Simulation summary

At the DFT (PBEsol) level, the (110) surface plane of In$_2$TeS [Pmn2$_1$] (12.5 Å film) shows a surface formation energy of 0.15 J m-2.
According to DFT (PBEsol), Al$_{\mathrm{Fe}}$ in intermetallic MnFePt$_2$Ni$_4$ [C2/m] (1 in 4) (remark: doubtful: it relaxed to a cell whose proportions differ from the given one's by over 8%) has a ΔE$_{sub}$ of -1.79 eV.
According to DFT (r2SCAN), a neutral Fe-on-Nb antisite in NbFe2Pd [P4/mmm] (32-atom cell) has a DOS within ~0.4 eV of E$_F$ of 0.646 states/eV per atom, a spin polarization near the Fermi level of -69.66 %, a total spin moment m$_s$ of the cell of 29.94 μB and a largest local magnetic moment (spin contribution) of 3.148 μB.
According to DFT (r2SCAN), Hf$_{\mathrm{Y}}$ in calcium yttrium oxide (CaY$_2$O$_4$) [Cmcm] (1 in 8) has a lattice parameter along the a axis of 3.277 Å, a unit cell dimension b of 10.91 Å, a c-axis lattice parameter of 10.82 Å, an average of the 6 shortest interatomic distances from the doping site of 2.144 Å and a relative change in mean atomic volume of -1.997 %.
At the DFT (PBEsol) level, the (11$\bar{2}$0) surface plane of Cd$_2$Zn$_3$S$_3$Se$_2$ [R3m] (8.0 Å film) shows a conduction band minimum below the vacuum level of 4.07 eV.
According to HSE12, Cl$_{\mathrm{Br}}$ (site 1 of 3) in potassium thallium bromide (KTl$_4$Br$_5$) [Immm] (1 in 15) has a calculated largest E$_g$ near the Fermi energy of 3.490 eV and a calculated occupied-unoccupied gap of 3.490 eV.
According to DFT (PBEsol), intermetallic RhCo$_5$Ni [R3m] has a net magnetization of 1.36 μB per atom.
According to mTASK, BeCd4Se2S3 [C2] has an average electron effective mass of 0.22 m_0.
At the DFT (r2SCAN) level, Ca$_4$Rh$_4$SnSi$_2$GeN$_4$ [Pm] shows an atomic volume of 16.6 Å^3/atom.
According to DFT (r2SCAN), intermetallic LiBaBi [P6$_3$/mmc] has a calculated bandgap of 0.99 eV.
According to MACE-MPA-0+D3(BJ) (machine-learned potential), Ga2SSeTe [Cc] has an E$_f$ of -0.54 eV atom⁻¹.
At the DFT (PBEsol) level, intermetallic TaRh [Pmma] shows an atomic volume of 15.4 Å^3/atom.
At the DFT (r2SCAN) level, Ge$_{\mathrm{Al}}$ (next to 8 Al and 4 Cu) in intermetallic CuAl$_4$ [I4/mmm] (12.5% Ge) shows a lattice parameter along the a axis of 2.799 Å, a c-axis lattice parameter of 19.16 Å, an average of the 12 shortest interatomic distances from the doping site of 2.781 Å and a relative change in mean atomic volume of 1.544 %.
At the SevenNet-l3i5 (machine-learned potential) level, Ti3Co2Cu3 [P-62m] (remark: doubtful: it relaxed to a cell whose proportions differ from the given one's by over 8%; without LO-TO splitting) shows a highest optical phonon frequency at Γ of 251 cm⁻¹.
At the DFT (r2SCAN) level, the (11$\bar{2}$0) surface plane of Nb$_4$AuSiC$_2$ [P$\bar{6}$m2] (6.3 Å film) shows a DOS within ~0.2 eV of E$_F$ of 0.475 states/eV per atom.
At the hybrid DFT (HSE06) level, Cd$_{\mathrm{Ga}}$ in In$_2$Ga$_2$PAs$_3$ [P$\bar{4}$m2] (1 in 8) (remark: doubtful: it includes the strain energy of another functional's geometry) shows a ΔE$_{sub}$ of 1.40 eV.